crystal; functional; remark; 0 K thermochemical limit for the reaction [eV]
the gas-phase dissociative electron attachment e⁻ + Ti(NH2)3(NMe2) → Ti(NH2)3⁻ + NMe2; PBE0-D3(BJ)//ωB97X-D3(BJ); "not checked against measurements; a ground state's spin is unsure"; 3.28